GGA-PBEsol run on Zr2Cd (P63/mmc), on the lattice of Zr2In finished: theoretical bandgap = 0.00 eV
HSE run on ZrTi2Ru (P4mm) finished: theoretical bandgap = 0.00 eV
TASK run on ZnAl2SeTe3 (P1), -2.25% uniaxial strain along [001] finished: theoretical bandgap = 2.88 eV
PBE0 run on In3GaAlP5 (Cm) finished: theoretical bandgap = 2.63 eV
DD-RSH-CAM run on quicklime (P63mc) finished: theoretical bandgap = 6.28 eV [measured: CaO (Fm-3m): band gap = 6.9 eV (direct, from optical data)]
DFT-LDA run on Ba3O2Se (P-3m1), lattice fixed to that of Ba3O2S finished: theoretical bandgap = 1.23 eV
SOGGA11 run on SrCa2In2As4 (C2/m) finished: theoretical bandgap = 0.72 eV
HSE run on MgZn3STe2Se (Pmm2) finished: theoretical bandgap = 2.03 eV
HISS+SOC run on ZnAu2Al (P63/mmc) finished: theoretical bandgap = 0.00 eV
HSE run on In2Al3P3As2 (R3m), on the lattice of In2Ga3P3As2 finished: theoretical bandgap = 1.54 eV
M06-HF run on Mg4CdZnO6 (P-3m1), -1.6% uniaxial strain along [0001] finished: theoretical bandgap = 11.79 eV
GLLB-SC run on Mg2Al2S2Se3 (P-3m1), uniaxially strained by -3% along [1-100] finished: theoretical bandgap = 2.73 eV